Task: estimate the HSE06 hybrid DFT result for tetragonal Co<sub>4</sub>Rh (I4/m, tetragonal) ((001) biaxial strain, ε = -1%).
Answer: average DOS within approximately ±0.2 eV of the Fermi level 0.431 states/eV per atom, DOS spin polarization near E<sub>F</sub> -48.61 %, highest spin moment of any atom 2.107 μ_B, energy relative to the unstrained structure 0.929 meV/atom and average in-plane stress (tensile positive) -0.764 GPa

Q: What does DFT-LDA give for tetragonal Pd<sub>2</sub>AgGa (P4/mmm, tetragonal)?
A: The average DOS within approximately ±0.2 eV of the Fermi level is 0.289 states/eV per atom and the Fermi-surface average of v<sub>F</sub> is 8.728 10⁵ m/s.

Q: What does MS0 give for hexagonal Ti<sub>4</sub>InC<sub>2</sub>S (P-6m2, hexagonal)?
A: The average DOS within approximately ±0.2 eV of the Fermi level is 0.258 states/eV per atom.

Q: What does HSE06 hybrid DFT give for orthorhombic Mn<sub>2</sub>FeNi (Pmm2, orthorhombic) (external pressure of 6 GPa)?
A: The average DOS within approximately ±0.2 eV of the Fermi level is 0.524 states/eV per atom and the Fermi-surface average of v<sub>F</sub> is 4.073 10⁵ m/s.

Q: What does HSE06 hybrid DFT give for monoclinic HfZr<sub>2</sub>N (C2, monoclinic)?
A: The average DOS within approximately ±0.2 eV of the Fermi level is 0.232 states/eV per atom.

Q: What does r2SCAN+D3(BJ)-ATM give for La2ZrScGe2 (Immm) (at 2 GPa)?
A: The average DOS within approximately ±0.2 eV of the Fermi level is 1.187 states/eV per atom.

Task: estimate the rMS-RPBEl result for L21 NbRu<sub>2</sub>Al.
Answer: average DOS within approximately ±0.2 eV of the Fermi level 0.055 states/eV per atom

Task: estimate the r2SCAN meta-GGA result for Fe4PtNi (Cmmm).
Answer: average DOS within approximately ±0.2 eV of the Fermi level 0.778 states/eV per atom, DOS spin polarization near E<sub>F</sub> -64.05 %, Hill shear modulus 27.18 GPa, Hill Young's modulus E<sub>H</sub> 77.74 GPa, highest spin moment of any atom 3.020 μ_B and VRH Poisson's ratio 0.430

Task: estimate the HSE06 hybrid DFT result for tetragonal Zr<sub>2</sub>PdGa (P4/mmm, tetragonal).
Answer: average DOS within approximately ±0.2 eV of the Fermi level 0.607 states/eV per atom

Q: What does optB88-vdW give for GaRh3 (I4/mmm)?
A: The average DOS within approximately ±0.2 eV of the Fermi level is 0.873 states/eV per atom and the Fermi-surface average of v<sub>F</sub> is 2.152 10⁵ m/s.

Q: What does GGA-PBEsol give for trigonal Ru<sub>2</sub>NiAl<sub>3</sub> (P-3m1, trigonal)?
A: The average DOS within approximately ±0.2 eV of the Fermi level is 0.234 states/eV per atom.

Task: estimate the PBEsol+SOC result for tetragonal ordered Hf<sub>0.5</sub>Ti<sub>0.5</sub>Li (P4mm, tetragonal) (in the HfTiAg<sub>2</sub> lattice).
Answer: average DOS within approximately ±0.2 eV of the Fermi level 0.873 states/eV per atom and Fermi-surface average of v<sub>F</sub> 2.903 10⁵ m/s